Computed values

| Compound | Symmetry | Case | Theory | Conduction band minimum below the vacuum level [eV] |
|---|---|---|---|---|
| ZnAl2Se4 | I-42m | (101) surface, 9.7 Å film | vdW-DF2 | 4.32 |
| Co₂BaF₆ | P-31m, #162 | (11-20) surface, 10.6 Å thick | DFT-PBEsol | 4.71 |
| PbZnF₆ | R-3, #148 | (10-10) surface, 7.6 Å thick | DFT-r2SCAN | 7.60 |
| Al₂Ga₂InP₅ | I-4m2, #119 | (100) surface, 3.9 Å thick | DFT (LDA) | 3.99 |